DFT results

With PET-OMAD-S (machine-learned potential), we obtain for Al4 As1 Bi1 Sb2 [#160] a formation enthalpy of -0.10 eV per atom.
With GGA-PBEsol, we obtain for Ge1 N8 Sn3 Zn4 [#1] a formation enthalpy of -0.11 eV per atom.
With DFT-LDA, we obtain for Mg3NBi [Pm-3m] a hole conductivity effective mass (directional harmonic mean) of 0.130 m0.
With vdW-DF-cx, we obtain for Al4 Hf6 Nb1 Ta1 [#12] a density of states N(E) averaged over approximately EF ± 0.4 eV of 0.803 states/eV per atom.
Calculations on nickel monoaluminide (NiAl) [#191] with GGA-PBEsol yield a density of states N(E) averaged over approximately EF ± 0.2 eV of 0.380 states/eV per atom.
Calculations on As1 Ga2 N1 [#115] (shear strain of +4.5% between the [110] and [001] directions) with r²SCAN yield an E_strain of 7.795 meV per atom and a shearing stress of 3.407 GPa.
Calculations on BeCd5Te6 [R3] with HSE yield a calculated Eg^dir of 1.830 eV.
With GGA-PBEsol, we obtain for Rb3HCl2 [P-3m1] a polycrystalline shear modulus in the Voigt-Reuss-Hill approximation of 7.87 GPa, a Young's modulus (Voigt–Reuss–Hill average) of 19.92 GPa, a C11 of 23.05 GPa, a C12 of 8.61 GPa and a C13 of 10.51 GPa.
With HSE, we obtain for Sc2Si3Ge [R-3m] a lowest optical-branch frequency at the BZ center (negative for an imaginary mode) of 74.00 1/cm.
With CAM-B3LYP, we obtain for Ag2 Ba1 Ge1 S1 Se3 [#1] (-1% strain applied along the [100] axis) a calculated band-gap energy of 3.75 eV.
Calculations on As1 Ga4 P3 [#156] (biaxial ε∥ = +0.5%, (11-20) plane) with r²SCAN (remark: without LO-TO splitting) yield a highest phonon wavenumber at q = 0 (without LO–TO splitting) of 378 1/cm.
With GGA-PBEsol, we obtain for ScAl2N3 [P-6m2] (-0.75% uniaxial strain along [1-100]) (remark: without LO-TO splitting) a highest phonon wavenumber at q = 0 (without LO–TO splitting) of 767 1/cm.